Simulation summary

hexagonal Cu3 Ru5 (P-6m2) (fixed Ru5Pt3 cell) was studied in HSEsol, where its density of states within about 0.2 eV of the Fermi level equals 0.609 states/eV per atom.
Within rVV10, tetragonal Ni1 Ti2 V1 (P4/mmm) is found to have a density of states within about 0.2 eV of the Fermi level of 1.182 states/eV per atom and a mean Fermi velocity of 2.874 10⁵ m/s.
Within MS0, monoclinic Ge3 Si1 Ti1 V1 (C2) is found to have a density of states within about 0.2 eV of the Fermi level of 0.384 states/eV per atom.
Zr2NS (P63/mmc) was studied in rSCAN, where its density of states within about 0.2 eV of the Fermi level equals 0.383 states/eV per atom.